DFT results

| crystal | space group | system | theory | result |
|---|---|---|---|---|
| CaCu6Sb4 | P3 | neutral missing Cu atom (v_Cu) (7-fold site), 33 atoms/cell | DFT (PBEsol) | density of states within about 0.4 eV of the Fermi level 0.368 states/eV per atom |
| Ti6CSb2 | P-62m | - | r2SCAN+SOC | density of states within about 0.4 eV of the Fermi level 0.827 states/eV per atom |
| L12 Ni3Fe | - | Hf substitutional on Fe (Hf_Fe), 1 in every 8 substituted | HSE06 hybrid DFT | density of states within about 0.4 eV of the Fermi level 0.220 states/eV per atom; spin polarisation near the Fermi level -8.43 %; net spin moment of the cell 39.18 μB; largest spin moment on one atom 3.560 μB |
| TaPt12Al3 | P4/mmm | - | r2SCAN meta-GGA | density of states within about 0.4 eV of the Fermi level 0.430 states/eV per atom |